DFT results

Crystal & Space group & Case & Method & Closest S-Si contact [Å] & Closest S-Ti contact [Å] & S offset from the nearest ideal Si position [Å] & S hop length [Å] \\
\hline
TiSi (titanium monosilicide) & Pnma & migration of the S interstitial, at the highest saddle for diffusion in three dimensions, S next to 2 Si and 3 Ti & DFT (r2SCAN) & 2.07 & 2.17 & 1.56 & 2.81 \\